Computed values

adsorbed Mo(PF3) on silicon-terminated MoSi2(10-11) (hexagonal polymorph) was studied in rev-vdW-DF2, where its minimum bond length from adsorbed-species molybdenum to surface silicon equals 2.42 Å, its shortest adsorbate-surface Mo-Mo bond length equals 2.64 Å, its d(Mo–P) in the adsorbate equals 2.40 Å and its length of the longest F-P bond within the adsorbed species equals 1.59 Å.